DFT results

SrIrZnGa2 (space group P4/mmm) by r2SCAN => Ga 4p orbital occupancy per atom 2.4, occupied Ga 4p band center relative to the Fermi level -3.23 eV
BiNbO4 (space group Cmc21) by r2SCAN => Bi 6s orbital occupancy per atom 1.8, band center ε_6s − E$_{VBM}$ of occupied Bi states -7.97 eV, Bi 6p orbital occupancy per atom 1.2, band center ε_6p − E$_{VBM}$ of occupied Bi states -3.46 eV, Nb 4d orbital occupancy per atom 2.5, band center ε_4d − E$_{VBM}$ of occupied Nb states -3.90 eV
BiAt (space group C2/m) by r2SCAN+rVV10 => Bi 6s orbital occupancy per atom 1.9, band center ε_6s − E$_{VBM}$ of occupied Bi states -10.52 eV, Bi 6p orbital occupancy per atom 2.9, band center ε_6p − E$_{VBM}$ of occupied Bi states -2.45 eV, At 6p orbital occupancy per atom 5.2, band center ε_6p − E$_{VBM}$ of occupied At states -2.46 eV
Ac1 Cu3 F12 Rb2 (space group R$\bar{3}$m, No. 166) by r2SCAN => Rb 4p orbital occupancy per atom 6.0, occupied Rb 4p band center relative to the Fermi level -9.25 eV, Cu 3d orbital occupancy per atom 8.9, occupied Cu 3d band center relative to the Fermi level -3.18 eV, Ac 6d orbital occupancy per atom 0.8, occupied Ac 6d band center relative to the Fermi level -4.64 eV
FrBS2 (space group R-3c) by r2SCAN+rVV10 => B 2p orbital occupancy per atom 2.3, S 3p orbital occupancy per atom 4.6, band center ε_3p − E$_{VBM}$ of occupied S states -2.21 eV
Ag1 Mn1 Se4 Sn1 (space group Imma, No. 74) by r2SCAN => Ag 4d orbital occupancy per atom 9.8, occupied Ag 4d band center relative to the Fermi level -3.87 eV, Mn 3d orbital occupancy per atom 5.3, occupied Mn 3d band center relative to the Fermi level -3.52 eV, Sn 5s orbital occupancy per atom 1.3, occupied Sn 5s band center relative to the Fermi level -8.15 eV
ordered Hg$_{0.75}$Cd$_{0.25}$H (space group Immm, No. 71) by r2SCAN+rVV10 => Hg 5d orbital occupancy per atom 10, occupied Hg 5d band center relative to the Fermi level -7.16 eV, Cd 4d orbital occupancy per atom 10, occupied Cd 4d band center relative to the Fermi level -9.50 eV, H 1s orbital occupancy per atom 1.0, occupied H 1s band center relative to the Fermi level -7.36 eV
Sc3Pd5In (space group P63/mcm) by r2SCAN => In 5p orbital occupancy per atom 2.4, occupied In 5p band center relative to the Fermi level -3.34 eV
PtF5 (space group P21/c) by r2SCAN+rVV10 => Pt 5d orbital occupancy per atom 7.1, occupied Pt 5d band center relative to the Fermi level -4.54 eV, F 2p orbital occupancy per atom 5.4, occupied F 2p band center relative to the Fermi level -3.49 eV
Pd3In (space group Pm-3m) by r2SCAN => Pd 4d orbital occupancy per atom 9.3, occupied Pd 4d band center relative to the Fermi level -2.47 eV, In 5s orbital occupancy per atom 1.1, occupied In 5s band center relative to the Fermi level -5.99 eV, In 5p orbital occupancy per atom 1.9, occupied In 5p band center relative to the Fermi level -3.61 eV
La2Pt5Zn5 (space group Pmmm) by r2SCAN => La 5d orbital occupancy per atom 2.3, occupied La 5d band center relative to the Fermi level -2.95 eV, La 4f orbital occupancy per atom 0.2, occupied La 4f band center relative to the Fermi level -2.46 eV, Pt 5d orbital occupancy per atom 9.2, occupied Pt 5d band center relative to the Fermi level -3.28 eV
La4Bi2PN2 (space group C2/m) by r2SCAN+rVV10 => Bi 6p orbital occupancy per atom 3.5, occupied Bi 6p band center relative to the Fermi level -1.64 eV, P 3p orbital occupancy per atom 3.8, occupied P 3p band center relative to the Fermi level -1.46 eV, N 2p orbital occupancy per atom 3.8, occupied N 2p band center relative to the Fermi level -1.88 eV
Bi1 Mo1 Ti4 (space group C2/m, No. 12) by r2SCAN => Bi 6p orbital occupancy per atom 3.7, occupied Bi 6p band center relative to the Fermi level -3.93 eV
O24 P6 Sb1 V5 (space group P1, No. 1) by r2SCAN+U => P 3p orbital occupancy per atom 1.0, band center ε_3p − E$_{VBM}$ of occupied P states -6.91 eV, O 2p orbital occupancy per atom 5.0, band center ε_2p − E$_{VBM}$ of occupied O states -4.74 eV
Sb4 Se3 (space group R$\bar{3}$m, No. 166) by r2SCAN+rVV10 => Sb 5s orbital occupancy per atom 1.9, occupied Sb 5s band center relative to the Fermi level -9.12 eV, Sb 5p orbital occupancy per atom 2.8, occupied Sb 5p band center relative to the Fermi level -3.78 eV, Se 4p orbital occupancy per atom 4.4, occupied Se 4p band center relative to the Fermi level -3.63 eV
Cu1 La2 S6 Sb1 (space group P2$_{1}$/c, No. 14) by r2SCAN => La 5d orbital occupancy per atom 1.7, La 4f orbital occupancy per atom 0.2, occupied La 4f band center relative to the Fermi level -2.01 eV, Cu 3d orbital occupancy per atom 9.6, occupied Cu 3d band center relative to the Fermi level -2.05 eV, Sb 5s orbital occupancy per atom 1.5
Ca1 Ce3 K4 S8 (space group R$\bar{3}$m, No. 166) by r2SCAN+rVV10 => K 3p orbital occupancy per atom 6.0, occupied K 3p band center relative to the Fermi level -13.89 eV, Ce 5d orbital occupancy per atom 1.9, Ce 4f orbital occupancy per atom 1.1, occupied Ce 4f band center relative to the Fermi level -0.74 eV, S 3p orbital occupancy per atom 4.9
Cr1 Pd9 Sn2 (space group P4/mmm, No. 123) by r2SCAN => Cr 3d orbital occupancy per atom 4.8, occupied Cr 3d band center relative to the Fermi level -1.80 eV, Pd 4d orbital occupancy per atom 9.4, occupied Pd 4d band center relative to the Fermi level -2.78 eV, Sn 5s orbital occupancy per atom 1.4, occupied Sn 5s band center relative to the Fermi level -7.76 eV
Ba2 P1 Pt6 Sn1 (space group C2/m, No. 12) by r2SCAN => Ba 5p orbital occupancy per atom 6.0, occupied Ba 5p band center relative to the Fermi level -13.46 eV, Pt 5d orbital occupancy per atom 9.1, occupied Pt 5d band center relative to the Fermi level -3.21 eV, Sn 5s orbital occupancy per atom 1.4, occupied Sn 5s band center relative to the Fermi level -8.57 eV
Co1 O7 Rb2 V2 (space group P$\bar{4}$2$_{1}$m, No. 113) by r2SCAN+U => Rb 4p orbital occupancy per atom 6.0, band center ε_4p − E$_{VBM}$ of occupied Rb states -9.26 eV, Co 3d orbital occupancy per atom 7.1, band center ε_3d − E$_{VBM}$ of occupied Co states -2.61 eV, V 3d orbital occupancy per atom 2.9, band center ε_3d − E$_{VBM}$ of occupied V states -3.81 eV
EuMn4Al8 (space group I4/mmm) by r2SCAN => Al 3p orbital occupancy per atom 2.2, occupied Al 3p band center relative to the Fermi level -3.46 eV
Mg2 Pt3 Sb3 Ta1 (space group Cc, No. 9) by r2SCAN => Ta 5d orbital occupancy per atom 3.9, band center ε_5d − E$_{VBM}$ of occupied Ta states -3.34 eV, Pt 5d orbital occupancy per atom 9.1, band center ε_5d − E$_{VBM}$ of occupied Pt states -4.51 eV, Sb 5s orbital occupancy per atom 1.7, band center ε_5s − E$_{VBM}$ of occupied Sb states -10.44 eV
Au2 Ge1 Te4 Zn1 (space group I$\bar{4}$2m, No. 121) by r2SCAN+rVV10 => Zn 3d orbital occupancy per atom 10, occupied Zn 3d band center relative to the Fermi level -7.69 eV, Au 5d orbital occupancy per atom 9.7, occupied Au 5d band center relative to the Fermi level -4.27 eV, Ge 4s orbital occupancy per atom 1.5, occupied Ge 4s band center relative to the Fermi level -9.71 eV
hexagonal Laves phase MgIr$_{2}$ by r2SCAN => Ir 5d orbital occupancy per atom 8.1, occupied Ir 5d band center relative to the Fermi level -3.30 eV
Hf2MoAu (space group P4/mmm) by r2SCAN => Hf 5d orbital occupancy per atom 3.0, occupied Hf 5d band center relative to the Fermi level -2.19 eV, Mo 4d orbital occupancy per atom 5.5, occupied Mo 4d band center relative to the Fermi level -1.67 eV, Au 5d orbital occupancy per atom 9.5, occupied Au 5d band center relative to the Fermi level -5.50 eV
Ca2 Mg1 Pt4 Sn3 (space group P$\bar{4}$m2, No. 115) by r2SCAN => Pt 5d orbital occupancy per atom 9.2, occupied Pt 5d band center relative to the Fermi level -3.43 eV, Sn 5s orbital occupancy per atom 1.5, occupied Sn 5s band center relative to the Fermi level -7.98 eV, Sn 5p orbital occupancy per atom 3.1, occupied Sn 5p band center relative to the Fermi level -3.46 eV
Zr2NiRhCu2In2 (space group P-4m2) by r2SCAN => Cu 3d orbital occupancy per atom 9.7, occupied Cu 3d band center relative to the Fermi level -3.34 eV, In 5s orbital occupancy per atom 1.1, occupied In 5s band center relative to the Fermi level -6.59 eV, In 5p orbital occupancy per atom 2.6, occupied In 5p band center relative to the Fermi level -3.04 eV
Sr5PdPt (space group P21/m) by r2SCAN => Pd 4d orbital occupancy per atom 9.7, occupied Pd 4d band center relative to the Fermi level -2.68 eV, Pt 5d orbital occupancy per atom 9.6, occupied Pt 5d band center relative to the Fermi level -2.87 eV
Co1 Mn1 Sn4 (space group I422, No. 97) by r2SCAN => Mn 3d orbital occupancy per atom 5.8, occupied Mn 3d band center relative to the Fermi level -2.79 eV, Co 3d orbital occupancy per atom 7.9, occupied Co 3d band center relative to the Fermi level -2.20 eV, Sn 5s orbital occupancy per atom 1.5, occupied Sn 5s band center relative to the Fermi level -7.29 eV
Nb1 Ru4 Sc3 (space group I4/mmm, No. 139) by r2SCAN => Sc 3d orbital occupancy per atom 1.8, occupied Sc 3d band center relative to the Fermi level -1.95 eV, Nb 4d orbital occupancy per atom 4.0, occupied Nb 4d band center relative to the Fermi level -2.66 eV, Ru 4d orbital occupancy per atom 7.5, occupied Ru 4d band center relative to the Fermi level -2.03 eV
Ni31 Si12 (space group P321, No. 150) by r2SCAN => Ni 3d orbital occupancy per atom 8.9, occupied Ni 3d band center relative to the Fermi level -2.17 eV, Si 3p orbital occupancy per atom 3.1, occupied Si 3p band center relative to the Fermi level -4.86 eV
Na2TlUCl6 (space group R3) by r2SCAN+U => Tl 6s orbital occupancy per atom 2.0, band center ε_6s − E$_{VBM}$ of occupied Tl states -5.07 eV, Tl 6p orbital occupancy per atom 0.7, U 6d orbital occupancy per atom 1.6, U 5f orbital occupancy per atom 3.2, band center ε_5f − E$_{VBM}$ of occupied U states -0.06 eV